DFT results

compound & functional & remark & log10 of the reaction probability per collision (100 °C, high-pressure limit) & log10 of the reaction probability per collision (200 °C, high-pressure limit) & log10 of the reaction probability per collision (300 °C, high-pressure limit) & log10 of the reaction probability per collision (400 °C, high-pressure limit) \\
\hline
gas-phase proton-transfer reaction MoO₂Br₂ + HCOOH → MoO₂(HCOO)Br + HBr & transition-state theory with Eckart tunneling on ωB97M-V//ωB97X-D3(BJ) & this method missed its lab check on rates & -10.7 & -9.6 & -8.9 & -8.3 \\